Task: estimate the r2SCAN result for palladium zinc arsenide (PdZnAs) (F-43m, No. 216).
Answer: magnetic moment 0.00 μB/atom

Task: estimate the r2SCAN result for TlSbS2 (P-1, No. 2).
Answer: magnetic moment 0.00 μB/atom

Task: estimate the r²SCANh result for Ag2NiTeO6 (R3, No. 146).
Answer: calculated electronic band gap 1.91 eV

Task: estimate the r2SCAN result for erbium cobalt boride (Er2CoB6) (P4/mbm, No. 127) (remark: 4f moments left out).
Answer: largest atomic magnetic moment 0.56 Bohr magnetons, magnetic polarization J 0.08 T, magnitude of the spin polarization at the Fermi level 20 % and energy of the lowest non-ferromagnetic order relative to the ferromagnetic state 7 meV per magnetic atom